1. gaseous CaF, name: calcium monofluoride: ωB97X-D3(BJ) Ca-F distance 1.967 Å